DFT results

r2SCAN predicts that cubic Lu₂AuHg in Fm-3m has a density of 13.71 g/cm³, an energy above competing phases of 17 meV/atom, a cohesive energy of 3.82 eV/atom and a states at Fermi level of 0.47 per eV per atom. r2SCAN gives Li5Sn in P6/mmm a density of 2.33 g/cm³, an energy above competing phases of 29 meV/atom, a cohesive energy of 2.17 eV/atom and a states at Fermi level of 0.42 per eV per atom. r2SCAN predicts that monoclinic Ca₂Sn₃O₈ in C2/m has a density of 5.20 g/cm³, an energy above competing phases of 17 meV/atom and a cohesive energy of 5.16 eV/atom. r2SCAN gives tetragonal PdO in P42/mmc a density of 8.12 g/cm³, an energy above competing phases of -128 meV/atom, a cohesive energy of 4.04 eV/atom and a states at Fermi level of 0.19 per eV per atom. When it is measured, the density is 8.2 g/cm³ and the cohesive energy is 741 kJ/mol (heats of formation). r²SCAN+rVV10 gives monoclinic Sn₂SiS₆ in C2/c a density of 3.27 g/cm³, an energy above competing phases of 99 meV/atom and a cohesive energy of 3.86 eV/atom. r²SCAN+U predicts that orthorhombic Ba₂La₄CuPtO₁₀ in Cmmm has a density of 7.42 g/cm³ and an energy above competing phases of 0 meV/atom. r2SCAN gives Zr6ON in P-31c a density of 6.60 g/cm³, an energy above competing phases of 26 meV/atom, a cohesive energy of 6.48 eV/atom and a states at Fermi level of 0.51 per eV per atom. r2SCAN predicts that rhombohedral Sc₃ReO in R-3c has a density of 6.95 g/cm³, an energy above competing phases of 116 meV/atom, a cohesive energy of 5.78 eV/atom and a states at Fermi level of 0.73 per eV per atom. r2SCAN gives tetragonal Sc₄AsS₄ in I4/m a density of 3.49 g/cm³, an energy above competing phases of 73 meV/atom, a cohesive energy of 5.43 eV/atom and a states at Fermi level of 0.28 per eV per atom. r²SCAN+rVV10 predicts that monoclinic AuInTe₂ in C2/c has a density of 7.49 g/cm³, an energy above competing phases of 8 meV/atom and a cohesive energy of 3.14 eV/atom. r2SCAN predicts that tetragonal Bi₂CuO₄ in P4/ncc has a density of 8.58 g/cm³, an energy above competing phases of -25 meV/atom and a cohesive energy of 3.97 eV/atom. Experimentally, Bi2CuO4 (P4/ncc) has a density of 8.64 g/cm³ (kusachiite, X-ray density). r2SCAN gives tetragonal LuMn₄Al₈ in I4/mmm a density of 5.13 g/cm³, an energy above competing phases of -8 meV/atom, a cohesive energy of 3.90 eV/atom and a states at Fermi level of 0.27 per eV per atom.